DFT results

We ran ωB97M-V//PBE0-D3(BJ) on the gas-phase reaction GeF4(PMe3) → GeF4 + PMe3 (remark: not checked against measurements) and found that its enthalpy of bond dissociation at 298 K is 76.0 kJ/mol, its Gibbs free energy change of the reaction at 298 K and 1 bar is 31 kJ/mol, its Gibbs free energy change of the reaction at 500 K and 1 bar is -1 kJ/mol and its Gibbs free energy change of the reaction at 700 K and 1 bar is -34 kJ/mol. When the gas-phase reaction WOF4(NHMe2) → WOF4 + HNMe2 is calculated with r²SCAN-D4//PBE0-D3(BJ) (remark: this method missed its lab check), the enthalpy of bond dissociation at 298 K is 114.9 kJ/mol.